r2SCAN+rVV10 gives GeAs (I4mm) a ρ of 6.09 g cm⁻³, a formation energy with respect to competing phases of 118 meV/atom, a cohesive energy of 3.50 eV per atom and a density of states at the Fermi energy of 0.23 per eV per atom. Experimentally, GeAs (I4mm) has a density of 6.1 g/cm³ (tetragonal high-pressure phase (distorted NaCl), quenched, X-ray density).
DFT (r2SCAN) gives RbBaNbS4 (Pnma) a ρ of 3.51 g cm⁻³, a formation energy with respect to competing phases of -47 meV/atom and a cohesive energy of 4.71 eV per atom.
r2SCAN+rVV10 gives Y2GeCl2 (R-3m) a ρ of 4.06 g cm⁻³, a formation energy with respect to competing phases of -39 meV/atom and a cohesive energy of 5.03 eV per atom.
DFT (r2SCAN) predicts that LiCaGaF6 (P-31c) has a ρ of 3.53 g cm⁻³, a formation energy with respect to competing phases of -20 meV/atom and a cohesive energy of 4.75 eV per atom.
DFT (PBE) gives LiCa (Pm-3m) a ρ of 1.24 g cm⁻³, a formation energy with respect to competing phases of 25 meV/atom, a cohesive energy of 1.75 eV per atom and a density of states at the Fermi energy of 0.92 per eV per atom.
DFT (r2SCAN) predicts that Sr3Zn2O4Cl2 (I4/mmm) has a ρ of 4.83 g cm⁻³ and a cohesive energy of 4.45 eV per atom.
r2SCAN+rVV10 predicts that Sr2Th8Co5Ni3 (Pmm2) (spin polarisation off) has a ρ of 9.74 g cm⁻³, a cohesive energy of 5.43 eV per atom and a density of states at the Fermi energy of 0.654 per eV per atom.
DFT (r2SCAN) gives β-NaFeO2-type LiInS2 a ρ of 3.37 g cm⁻³, a formation energy with respect to competing phases of -63 meV/atom and a cohesive energy of 3.61 eV per atom. When it is measured, the density is 3.54 g/cm³ (orthorhombic).
DFT (r2SCAN) predicts that Ra2LaTaO6 (I4/m) has a ρ of 8.60 g cm⁻³ and a cohesive energy of 6.51 eV per atom.
DFT (r2SCAN) gives RbNa2BaH5 (C2) a ρ of 2.64 g cm⁻³, a formation energy with respect to competing phases of 28 meV/atom and a cohesive energy of 2.22 eV per atom.
DFT (PBE) gives BaCu2Ga (R-3m) a ρ of 6.02 g cm⁻³, a formation energy with respect to competing phases of -24 meV/atom, a cohesive energy of 3.12 eV per atom and a density of states at the Fermi energy of 0.49 per eV per atom.
r2SCAN+rVV10 predicts that TiSi2N4 (P-3m1) has a ρ of 3.73 g cm⁻³ and a cohesive energy of 6.21 eV per atom.
r2SCAN+rVV10 predicts that PbThI6 (P-31c) has a ρ of 5.62 g cm⁻³, a formation energy with respect to competing phases of 39 meV/atom and a cohesive energy of 3.38 eV per atom.
DFT (r2SCAN) gives Ta6N2H (P-31m) a ρ of 15.50 g cm⁻³, a cohesive energy of 7.29 eV per atom and a density of states at the Fermi energy of 0.621 per eV per atom.
r2SCAN+rVV10 gives matlockite-type SrClF (P4/nmm) a ρ of 4.05 g cm⁻³, a formation energy with respect to competing phases of -63 meV/atom and a cohesive energy of 5.06 eV per atom.
DFT (PBE) gives La2AlGe (Amm2) a ρ of 5.59 g cm⁻³, a formation energy with respect to competing phases of 22 meV/atom, a cohesive energy of 4.56 eV per atom and a density of states at the Fermi energy of 0.94 per eV per atom.